Q: What does LAK ΔSCF on r2SCAN geometries give for an In atom (neighbours O at 2.06, 2.18, 2.20, 2.20 and 2.31 Å; nearest metal Ga at 2.99 Å; 3.96 Å from the defect) at an O vacancy (charge +2; the missing O was bonded to 3 In and 1 Ga; nearest metals In at 2.3 Å, In at 2.3 Å, Ga at 2.5 Å, In at 2.9 Å and Ga at 3.6 Å) in amorphous In-Ga oxide (In:Ga = 1:2) (remark: not checked against measurements; a learned potential made the glass; includes a lasting rearrangement of the glass; without the cell's charged background, about 0.2 eV higher per unit of positive charge)?
A: The core-level In 3d binding-energy shift (relative to its element's mean in the defect-free film) is 0.43 eV.